(110)-oriented cubic Zn4B6O13 surface in I-43m; r²SCAN+rVV10; VBM depth below vacuum: 6.18 eV
(110)-oriented tetragonal Cs4TeO5 surface in I4; r2SCAN meta-GGA; VBM depth below vacuum: 2.66 eV
(20-1)-oriented monoclinic WOI2Br surface in C2/m; r2SCAN meta-GGA; VBM depth below vacuum: 5.69 eV
(010)-oriented orthorhombic Ba2MgAs2 surface in Ibam; r²SCAN+rVV10; VBM depth below vacuum: 2.89 eV
(001)-oriented tetragonal Cu2BeSnS4 surface in I-42m; r2SCAN meta-GGA; VBM depth below vacuum: 4.85 eV
(111)-oriented cubic potassium metaaluminate surface; r2SCAN meta-GGA; VBM depth below vacuum: 3.63 eV
(001)-oriented tetragonal AgHg2InTe4 surface in I-42m; r²SCAN+rVV10; VBM depth below vacuum: 5.27 eV
(110)-oriented triclinic Bi4O7 surface in P-1; r2SCAN meta-GGA; VBM depth below vacuum: 5.18 eV
monoclinic bismuth titanate niobate (Bi3TiNbO9) in P21, (10-1) slab; r²SCAN+rVV10; VBM depth below vacuum: 6.63 eV
(100)-oriented olivine-type Mg2SnS4 surface; r²SCAN+rVV10; VBM depth below vacuum: 6.81 eV
(001)-oriented tetragonal Ba3Lu2O6 surface in I4/mmm; r2SCAN meta-GGA; VBM depth below vacuum: 4.18 eV
LiZn2AlSe4 in I-42m, (102) surface; r2SCAN meta-GGA; VBM depth below vacuum: 6.02 eV
(100)-oriented monoclinic Ba2Bi2O5 surface in P21/c; r2SCAN meta-GGA; VBM depth below vacuum: 5.00 eV
(210)-oriented tetragonal Cd4BeS5 surface in I-4; r²SCAN+rVV10; VBM depth below vacuum: 6.35 eV
orthorhombic strontium lutetium oxide (SrLu2O4) in Cmcm, (130) slab; r2SCAN meta-GGA; VBM depth below vacuum: 4.20 eV
(021)-oriented brookite titanium(IV) oxide surface; r2SCAN meta-GGA; VBM depth below vacuum: 7.66 eV [experimental value: TiO2 (phase not stated): ionisation energy = 7.3 eV]